Calculated properties

r²SCAN on HSE06 geometries run on 3C-gallium phosphide, Sb atom occupying a Ga lattice site, charge -1, spin 1/2, about C3v symmetry, nucleus: Sb with 3 P at 2.59 Å, part of the defect and with the most spin (remark: the isotropic part lacks core polarization; in a test radical the isotropic part was over 25% off the all-electron value) finished: isotropic ¹²¹Sb hyperfine coupling a = 2336 MHz, axial ¹²¹Sb hyperfine coupling b (A∥ = a + 2b) = 251 MHz